Simulation summary

the (010) LaGa3O6 surface in C2/c, No. 15 was studied in r2SCAN, where its surface energy σ equals 1.10 J m⁻². Within r2SCAN, TiNbB4 in P6/mmm is found to have a formation enthalpy of -0.96 eV per atom. Within r2SCAN, KUS3 in P6_3/mmc, No. 194 is found to have a shear modulus G of 12 GPa and an elastic modulus of 31 GPa. Within PBEsol, BaAl2Si2 in I4/mmm is found to have a B0 of 49 GPa. Within r2SCAN, SrAgAl3 in I4mm, No. 107 (spin-orbit: if heavy) is found to have an electrical resistivity of a square nanowire 8 nm wide at room temperature (r2SCAN, with any SOC correction) of 25.8 μΩ·cm. Within r²SCAN+rVV10, Co2Ge3Te3 in R-3, No. 148 is found to have an E_compound − E_competing phases of 20 meV atom⁻¹. Within r2SCAN, Cu37Ga9Si6 in P3, No. 143 is found to have a mean imaginary relative permittivity ε″ due to interband transitions in the 800–2500 nm range of 35.3, an average C_abs/V of a small sphere in water (λ = 700–1350 nm) of 4.3 μm² per μm³ and an average C_abs/V of a small sphere in water (λ = 400–700 nm) of 15.6 μm² per μm³. Within r2SCAN, the (112) surface of Fe2CoNi in P2/m is found to have a workfunction of 4.78 eV.